First-principles data

r2SCAN+rVV10 predicts that NiC8H12S4 (space group P-1) has a Ni 3d PDOS per atom integrated over occupied states of 8.6, a VBM-referenced center of mass of the occupied Ni 3d partial DOS of -2.15 eV, a C 2p PDOS per atom integrated over occupied states of 3.2, a H 1s PDOS per atom integrated over occupied states of 0.6, a VBM-referenced center of mass of the occupied H 1s partial DOS of -5.72 eV and a S 3p PDOS per atom integrated over occupied states of 4.2.

r2SCAN meta-GGA predicts that AgIn<sub>5</sub>Sc<sub>6</sub> (space group No. 10) has an In 5p PDOS per atom integrated over occupied states of 2.5 and a normalized first moment of the occupied In 5p projected density of states about E<sub>F</sub> of -2.53 eV.

r2SCAN+rVV10 predicts that Ba<sub>3</sub>I<sub>8</sub>In<sub>2</sub> (space group No. 12) has a Ba 5p PDOS per atom integrated over occupied states of 6.0, a VBM-referenced center of mass of the occupied Ba 5p partial DOS of -12.91 eV, an In 5s PDOS per atom integrated over occupied states of 2.0, a VBM-referenced center of mass of the occupied In 5s partial DOS of -2.65 eV, an In 5p PDOS per atom integrated over occupied states of 1.0 and an I 5p PDOS per atom integrated over occupied states of 5.6.

r2SCAN+rVV10 gives C<sub>15</sub>H<sub>13</sub>NO<sub>3</sub> (space group No. 2) a C 2p PDOS per atom integrated over occupied states of 2.7, a VBM-referenced center of mass of the occupied C 2p partial DOS of -5.31 eV, a H 1s PDOS per atom integrated over occupied states of 0.7, a VBM-referenced center of mass of the occupied H 1s partial DOS of -5.71 eV, an O 2p PDOS per atom integrated over occupied states of 4.5 and a VBM-referenced center of mass of the occupied O 2p partial DOS of -4.28 eV.

r2SCAN meta-GGA gives Ga<sub>2</sub>PdPtSr (space group No. 129) a Ga 4p PDOS per atom integrated over occupied states of 2.2 and a normalized first moment of the occupied Ga 4p projected density of states about E<sub>F</sub> of -3.04 eV.

r2SCAN meta-GGA gives Zr3Rh2Pd (space group Cmmm) a Zr 4d PDOS per atom integrated over occupied states of 2.9, a normalized first moment of the occupied Zr 4d projected density of states about E<sub>F</sub> of -2.81 eV, a Rh 4d PDOS per atom integrated over occupied states of 8.3, a normalized first moment of the occupied Rh 4d projected density of states about E<sub>F</sub> of -3.21 eV, a Pd 4d PDOS per atom integrated over occupied states of 9.2 and a normalized first moment of the occupied Pd 4d projected density of states about E<sub>F</sub> of -3.91 eV.

r2SCAN meta-GGA predicts that ordered RhIn<sub>0.8</sub>Ga<sub>0.2</sub> (space group No. 123) has a Rh 4d PDOS per atom integrated over occupied states of 8.5, a normalized first moment of the occupied Rh 4d projected density of states about E<sub>F</sub> of -2.53 eV, an In 5s PDOS per atom integrated over occupied states of 0.9, a normalized first moment of the occupied In 5s projected density of states about E<sub>F</sub> of -7.01 eV, an In 5p PDOS per atom integrated over occupied states of 2.0 and a normalized first moment of the occupied In 5p projected density of states about E<sub>F</sub> of -4.24 eV.

r2SCAN+rVV10 predicts that LaRuGeO (space group P4/nmm) has a Ge 4s PDOS per atom integrated over occupied states of 1.4, a normalized first moment of the occupied Ge 4s projected density of states about E<sub>F</sub> of -8.81 eV, a Ge 4p PDOS per atom integrated over occupied states of 2.7, a normalized first moment of the occupied Ge 4p projected density of states about E<sub>F</sub> of -2.90 eV, an O 2p PDOS per atom integrated over occupied states of 4.7 and a normalized first moment of the occupied O 2p projected density of states about E<sub>F</sub> of -3.86 eV.

r2SCAN meta-GGA gives PbGaF5 (space group I4/m) a Pb 6s PDOS per atom integrated over occupied states of 1.9, a VBM-referenced center of mass of the occupied Pb 6s partial DOS of -3.92 eV, a Pb 6p PDOS per atom integrated over occupied states of 0.6, a VBM-referenced center of mass of the occupied Pb 6p partial DOS of -2.84 eV, a Ga 4s PDOS per atom integrated over occupied states of 0.4 and a VBM-referenced center of mass of the occupied Ga 4s partial DOS of -5.84 eV.

r2SCAN meta-GGA gives FH<sub>3</sub>KO<sub>4</sub>P (space group No. 14) an O 2p PDOS per atom integrated over occupied states of 5.0, a VBM-referenced center of mass of the occupied O 2p partial DOS of -2.54 eV, a F 2p PDOS per atom integrated over occupied states of 5.7 and a VBM-referenced center of mass of the occupied F 2p partial DOS of -2.57 eV.

r2SCAN meta-GGA predicts that LaRhCu (space group P-6m2) has a Cu 3d PDOS per atom integrated over occupied states of 9.7 and a normalized first moment of the occupied Cu 3d projected density of states about E<sub>F</sub> of -3.12 eV.

r2SCAN meta-GGA gives BiN<sub>2</sub>U<sub>2</sub> (space group No. 139) a U 5f PDOS per atom integrated over occupied states of 2.8, a normalized first moment of the occupied U 5f projected density of states about E<sub>F</sub> of -1.29 eV, a N 2p PDOS per atom integrated over occupied states of 3.6 and a normalized first moment of the occupied N 2p projected density of states about E<sub>F</sub> of -4.04 eV.

r2SCAN meta-GGA predicts that LaNb2N4 (space group Cmcm) has a N 2p PDOS per atom integrated over occupied states of 4.0 and a normalized first moment of the occupied N 2p projected density of states about E<sub>F</sub> of -3.96 eV.

r2SCAN meta-GGA predicts that CeCuLa<sub>2</sub>S<sub>5</sub> (space group No. 36) has a La 5d PDOS per atom integrated over occupied states of 1.7, a La 4f PDOS per atom integrated over occupied states of 0.2, a normalized first moment of the occupied La 4f projected density of states about E<sub>F</sub> of -2.66 eV, a Ce 5d PDOS per atom integrated over occupied states of 1.8, a Ce 4f PDOS per atom integrated over occupied states of 1.2 and a normalized first moment of the occupied Ce 4f projected density of states about E<sub>F</sub> of -0.39 eV.

r2SCAN+rVV10 predicts that AuI<sub>8</sub>Rb<sub>2</sub> (space group No. 12) has a Rb 4p PDOS per atom integrated over occupied states of 6.0, a normalized first moment of the occupied Rb 4p projected density of states about E<sub>F</sub> of -10.38 eV, an Au 5d PDOS per atom integrated over occupied states of 9.4, a normalized first moment of the occupied Au 5d projected density of states about E<sub>F</sub> of -4.29 eV, an I 5p PDOS per atom integrated over occupied states of 5.2 and a normalized first moment of the occupied I 5p projected density of states about E<sub>F</sub> of -1.87 eV.

r2SCAN meta-GGA predicts that In<sub>5</sub>Mg<sub>6</sub> (space group No. 65) has an In 5s PDOS per atom integrated over occupied states of 1.5, a normalized first moment of the occupied In 5s projected density of states about E<sub>F</sub> of -5.47 eV, an In 5p PDOS per atom integrated over occupied states of 2.9 and a normalized first moment of the occupied In 5p projected density of states about E<sub>F</sub> of -2.83 eV.

r2SCAN meta-GGA gives In<sub>6</sub>Sn<sub>4</sub>Sr (space group No. 187) an In 5s PDOS per atom integrated over occupied states of 1.4, a normalized first moment of the occupied In 5s projected density of states about E<sub>F</sub> of -4.71 eV, an In 5p PDOS per atom integrated over occupied states of 1.7, a normalized first moment of the occupied In 5p projected density of states about E<sub>F</sub> of -3.56 eV, a Sn 5s PDOS per atom integrated over occupied states of 1.5 and a normalized first moment of the occupied Sn 5s projected density of states about E<sub>F</sub> of -6.98 eV.

r2SCAN+rVV10 predicts that Cd4TeSe3 (space group R3m) has a Cd 4d PDOS per atom integrated over occupied states of 10, a VBM-referenced center of mass of the occupied Cd 4d partial DOS of -8.42 eV, a Te 5s PDOS per atom integrated over occupied states of 1.9, a VBM-referenced center of mass of the occupied Te 5s partial DOS of -10.86 eV, a Te 5p PDOS per atom integrated over occupied states of 5.1 and a VBM-referenced center of mass of the occupied Te 5p partial DOS of -2.05 eV.

r2SCAN meta-GGA predicts that CoGa<sub>3</sub>Hf<sub>4</sub> (space group No. 25) has a Hf 5d PDOS per atom integrated over occupied states of 3.0, a normalized first moment of the occupied Hf 5d projected density of states about E<sub>F</sub> of -1.91 eV, a Co 3d PDOS per atom integrated over occupied states of 7.8, a normalized first moment of the occupied Co 3d projected density of states about E<sub>F</sub> of -2.25 eV, a Ga 4s PDOS per atom integrated over occupied states of 1.0 and a normalized first moment of the occupied Ga 4s projected density of states about E<sub>F</sub> of -6.98 eV.

r2SCAN meta-GGA gives AgIrF5 (space group C2/c) an Ag 4d PDOS per atom integrated over occupied states of 9.9, a VBM-referenced center of mass of the occupied Ag 4d partial DOS of -1.14 eV, an Ir 5d PDOS per atom integrated over occupied states of 6.5, a VBM-referenced center of mass of the occupied Ir 5d partial DOS of -3.32 eV, a F 2p PDOS per atom integrated over occupied states of 5.5 and a VBM-referenced center of mass of the occupied F 2p partial DOS of -4.96 eV.

r2SCAN meta-GGA predicts that B<sub>3</sub>Cr (space group No. 166) has a Cr 3d PDOS per atom integrated over occupied states of 5.0, a VBM-referenced center of mass of the occupied Cr 3d partial DOS of -2.61 eV, a B 2p PDOS per atom integrated over occupied states of 2.5 and a VBM-referenced center of mass of the occupied B 2p partial DOS of -4.46 eV.

r2SCAN meta-GGA predicts that CaPdIn4 (space group Cmcm) has a Pd 4d PDOS per atom integrated over occupied states of 9.3, a normalized first moment of the occupied Pd 4d projected density of states about E<sub>F</sub> of -3.40 eV, an In 5s PDOS per atom integrated over occupied states of 1.2, a normalized first moment of the occupied In 5s projected density of states about E<sub>F</sub> of -5.46 eV, an In 5p PDOS per atom integrated over occupied states of 2.2 and a normalized first moment of the occupied In 5p projected density of states about E<sub>F</sub> of -2.96 eV.

r2SCAN meta-GGA gives CsCl-type zirconium cobalt a Zr 4d PDOS per atom integrated over occupied states of 3.2, a normalized first moment of the occupied Zr 4d projected density of states about E<sub>F</sub> of -2.40 eV, a Co 3d PDOS per atom integrated over occupied states of 7.7 and a normalized first moment of the occupied Co 3d projected density of states about E<sub>F</sub> of -2.45 eV.

r2SCAN meta-GGA gives As<sub>4</sub>La<sub>2</sub>MgNi<sub>3</sub> (space group No. 115) a La 5d PDOS per atom integrated over occupied states of 2.3, a La 4f PDOS per atom integrated over occupied states of 0.2, a normalized first moment of the occupied La 4f projected density of states about E<sub>F</sub> of -1.97 eV, a Ni 3d PDOS per atom integrated over occupied states of 8.9, a normalized first moment of the occupied Ni 3d projected density of states about E<sub>F</sub> of -2.04 eV and an As 4s PDOS per atom integrated over occupied states of 1.6.

r2SCAN meta-GGA gives AgIn<sub>4</sub>PtSr<sub>2</sub> (space group No. 38) an In 5p PDOS per atom integrated over occupied states of 2.4 and a normalized first moment of the occupied In 5p projected density of states about E<sub>F</sub> of -2.54 eV.

r2SCAN meta-GGA predicts that BaMg<sub>2</sub>Sn<sub>2</sub> (space group No. 139) has a Ba 5p PDOS per atom integrated over occupied states of 6.0, a normalized first moment of the occupied Ba 5p projected density of states about E<sub>F</sub> of -14.32 eV, a Sn 5s PDOS per atom integrated over occupied states of 1.6, a normalized first moment of the occupied Sn 5s projected density of states about E<sub>F</sub> of -7.68 eV, a Sn 5p PDOS per atom integrated over occupied states of 4.0 and a normalized first moment of the occupied Sn 5p projected density of states about E<sub>F</sub> of -2.33 eV.

r2SCAN meta-GGA gives Au<sub>11</sub>BaGe (space group No. 12) a Ba 5p PDOS per atom integrated over occupied states of 6.0, a normalized first moment of the occupied Ba 5p projected density of states about E<sub>F</sub> of -13.59 eV, an Au 5d PDOS per atom integrated over occupied states of 9.8, a normalized first moment of the occupied Au 5d projected density of states about E<sub>F</sub> of -4.44 eV, a Ge 4s PDOS per atom integrated over occupied states of 1.7 and a normalized first moment of the occupied Ge 4s projected density of states about E<sub>F</sub> of -9.01 eV.

r2SCAN+rVV10 predicts that LaSbZn (space group No. 156) has a La 5d PDOS per atom integrated over occupied states of 2.5, a normalized first moment of the occupied La 5d projected density of states about E<sub>F</sub> of -2.56 eV, a La 4f PDOS per atom integrated over occupied states of 0.2, a normalized first moment of the occupied La 4f projected density of states about E<sub>F</sub> of -2.05 eV, a Zn 3d PDOS per atom integrated over occupied states of 9.9 and a normalized first moment of the occupied Zn 3d projected density of states about E<sub>F</sub> of -8.09 eV.

r2SCAN+rVV10 gives AgMnTe<sub>3</sub> (space group No. 15) an Ag 4d PDOS per atom integrated over occupied states of 9.8, a normalized first moment of the occupied Ag 4d projected density of states about E<sub>F</sub> of -4.69 eV, a Mn 3d PDOS per atom integrated over occupied states of 5.4, a normalized first moment of the occupied Mn 3d projected density of states about E<sub>F</sub> of -3.56 eV, a Te 5s PDOS per atom integrated over occupied states of 1.9 and a normalized first moment of the occupied Te 5s projected density of states about E<sub>F</sub> of -11.57 eV.

r2SCAN meta-GGA gives CoFeScZr (space group No. 216) a Co 3d PDOS per atom integrated over occupied states of 7.8 and a normalized first moment of the occupied Co 3d projected density of states about E<sub>F</sub> of -2.04 eV.

r2SCAN+rVV10 predicts that Bi<sub>3</sub>GePt<sub>2</sub> (space group No. 6) has a Bi 6s PDOS per atom integrated over occupied states of 1.8, a normalized first moment of the occupied Bi 6s projected density of states about E<sub>F</sub> of -11.15 eV, a Bi 6p PDOS per atom integrated over occupied states of 3.1 and a normalized first moment of the occupied Bi 6p projected density of states about E<sub>F</sub> of -3.23 eV.

r2SCAN+rVV10 predicts that Nb<sub>5</sub>TaTe<sub>12</sub> (space group No. 12) has a Te 5p PDOS per atom integrated over occupied states of 4.2 and a normalized first moment of the occupied Te 5p projected density of states about E<sub>F</sub> of -3.17 eV.